First-principles data

We ran r2SCAN+rVV10 on barium platinum nitride (Ba<sub>8</sub>PtN<sub>2</sub>) (C2/m, no. 12) and found that its shortest Ba–N bond length is 2.44 Å and its shortest Ba–Pt bond length is 3.08 Å.
We ran r2SCAN on Zr<sub>2</sub>FeAg intermetallic (P4/mmm, no. 123) and found that its DOS(E<sub>F</sub>) is 0.84 per eV per atom.
When vanadium carbide (V<sub>4</sub>C<sub>3</sub>) (R-3m, no. 166) is calculated with r2SCAN, the average QTAIM charge of V is 1.26 e and the average QTAIM charge of C is -1.67 e.
We ran r2SCAN on scandium gold germanide (Sc<sub>4</sub>Au<sub>3</sub>Ge) (R-3m, no. 166) and found that its intensity reflection coefficient at 450 nm is 43 %, its intensity reflection coefficient at 550 nm is 38 %, its intensity reflection coefficient at 633 nm is 37 % and its intensity reflection coefficient at 650 nm is 38 %.
When Sr2Rh3ZnSn4 (P-4m2) is calculated with r2SCAN, the Re(ε) at 633 nm is -4.4 and the imaginary permittivity ε″ at 633 nm is 11.
We ran r2SCAN on Mg<sub>2</sub>Ag<sub>7</sub>Zn<sub>2</sub> intermetallic (Imm2, no. 44) and found that its unscreened Drude plasma frequency ħω_p is 6.85 eV, its minimum unscreened plasma energy over polarizations is 6.05 eV, its lowest plasmon energy is 7.31 eV, its negative of the ratio of the real to the imaginary part of the permittivity at 633 nm is 2.9, its absorptance averaged over the solar spectrum in the opaque limit is 16 % and its T<sub>vis</sub> of a 10 nm film is 37 %.
When strontium indium germanide (SrInGe) (Pnma, no. 62) is calculated with r2SCAN, the CIE L* is 77, the a* coordinate in CIELAB color space is 0.00, the colour coordinate b* is -2 and the CIELAB chroma C* is 2.
When La2Fe14C (P42/mnm) is calculated with r2SCAN, the average QTAIM charge of La is 1.28 e, the average QTAIM charge of Fe is -0.08 e and the average QTAIM charge of C is -1.41 e.